At the PBE level, the (0001) surface of corundum-type Ga$_{2}$O$_{3}$ (6.7 Å film) shows an electron affinity (EA) of 4.17 eV. Experiment gives Ga2O3 (β) an electron affinity of 4 eV (bulk).